DFT results

A Si atom (in Cl5Si2; bonded to 3 Cl and Si) of reacted Si2Cl6 (split into Cl5FSi2 (with F from the slab, on Hf) and Cl (on Hf)) on amorphous HfO$_{2}$ surface at a coverage of 6.7 F atoms per nm² (surface coverage 0.84 nm⁻²) was studied in r2SCAN on r2SCAN+rVV10 geometries (remark: one small patch, and a learned potential made the glass; the surface is metastable, as it has a lower form; other products may be lower), where its Bader charge of Si (ground state) equals 2.33 e, its Bader charge of Si (with the core hole, counting its charge) equals 1.41 e and its adsorbate's gain of Bader electrons with the core hole (which overstates the charge transfer) equals 0.11.
A $\mathrm{Tc_{Al}}$ center in α-alumina (R$\bar{3}$c, no. 167) (charge +3, spin 1/2, about C1 symmetry, nucleus: Al with 6 O at 1.81 to 2.08 Å, 3.61 Å from the atom with the most spin) was studied in r2SCAN on HSE06 geometries (remark: the isotropic part lacks core polarization), where its isotropic ²⁷Al hyperfine coupling a equals 6.50 MHz and its axial ²⁷Al hyperfine coupling b (A∥ = a + 2b) equals 1.30 MHz.
The reaction Cr(CO)6 → Cr(CO)5* + CO (neutral ligand's displacement) on α-cristobalite SiO$_{2}$(101) terminated by 4.9 non-geminal single silanol groups per nm² (1.63 nm² slab cell) was studied in ωB97M-V//r2SCAN+rVV10 (remark: not checked against measurements), where its activation barrier (from the adsorbed state) equals 1.49 eV, its transition-state energy (relative to the separated reactants) equals 0.94 eV, its reverse barrier (from the adsorbed products) equals 0.61 eV and its overall barrier (largest rise from any state to a later one, desorption included) equals 1.49 eV.